Calculated properties

Al2Co3Mo3 in R32, rhombohedral, at p = 12 GPa | HSE | density of states within about 0.2 eV of the Fermi level: 0.600 states/eV per atom
Zn2Ta in I4/mmm, tetragonal | rVV10 | density of states within about 0.2 eV of the Fermi level: 0.322 states/eV per atom | mean Fermi velocity: 6.409 10⁵ m/s
CdLiRbSeS in C222_1, orthorhombic | r²SCAN | mean electron effective mass: 0.24 m_e
AuPt2Mg3 in P4/mmm, tetragonal, (110) plane strained biaxially by -0.75% | HSE | density of states within about 0.2 eV of the Fermi level: 0.206 states/eV per atom | energy relative to the unstrained cell: 1.142 meV/atom | mean in-plane stress, positive in tension: -1.522 GPa
Zr4CuZn in P4/mmm | r²SCAN | density: 6.891 g/cm³ | mean distance to the nearest neighbour: 2.884 Å | lattice constant a: 3.251 Å | lattice constant c: 11.26 Å | mean distance from the Zr site to its 12 nearest neighbours: 3.093 Å
Hf2NbV5S12 in P1, +1.2% biaxial strain in the (001) plane | HSE | calculated band gap: 1.36 eV
TiRu2HfO8 in Cmmm, orthorhombic | r²SCAN | calculated band gap: 0.00 eV
LiIBr2 in P6_3/mmc, hexagonal, +1% [1-100] uniaxial strain | r²SCAN (remark: without LO-TO splitting) | highest zone-center phonon frequency: 255 cm-1